Computed values

HISS run on Si-on-C substitutional center near the interface of SiO₂ with the polar basal planes of 4H-SiC, 0.4 Å inside 4H-SiC from interface 2, where its C face (0001̄) meets SiO₂, site bonded to 4 Si (remark: one site in one model; a metastable level in HSE06; includes a wider rearrangement of the stack; not converged with the cell's size; the same calculation in HSE06 missed its lab check) finished: transition level above valence band of 4H-SiC (-1/-2) = 3.35 eV